Calculations on a freestanding sheet of cuprous sulfate with PBE yield an electron affinity (EA) of 3.37 eV.
With PBE, we obtain for a freestanding sheet of indium monoiodide an electron affinity (EA) of 2.74 eV.